Computed values

DFT (r2SCAN) run on O in an interstitial position at the (113) twin GB of C54 TiSi2, 1 solute atom per 0.72 nm², axes chosen with a < b < c (remark: not checked against measurements) finished: segregation energy at the most stable site, relative to an interstitial site in bulk TiSi2 (negative = favourable) = -2.10 eV